Simulation summary

optB88-vdW predicts that L12 NiPt3 (space group Pm-3m) (+4.5% [110]/[001] shear strain) has a calculated energy band gap of 0.00 eV.

r²SCAN predicts that Ti3NbSb2P2 (space group P3m1) (uniaxial strain ∥ [0001]: +3%) has an average transverse strain of -0.991 %.